Calculated properties

Task: estimate the rev-vdW-DF2 result for SiF2I2(ads) → SiFI2(ads) + F(ads) on tetragonal MoSi2(110) (Mo/Si termination) (remark: the barrier may be too low, as DFT didn't follow the whole path).
Answer: length of the breaking Si-F bond in the transition state 3.32 Å, imaginary frequency of the transition state (magnitude, rigid slab) 28 1/cm, q_Bader(ads) at the TS -1.02 e and zero-point energy correction to the forward activation energy -0.02 eV

Q: What does rev-vdW-DF2 give for *SiHF3 → *SiHF2 + *F over Rh(100) (remark: it probably has a faster way to split; DFT didn't follow the whole path)?
A: The length of the breaking Si-F bond in the transition state is 1.67 Å, the imaginary frequency of the transition state (magnitude, rigid slab) is 153 1/cm, the q_Bader(ads) at the TS is -0.26 e and the zero-point energy correction to the forward activation energy is -0.04 eV.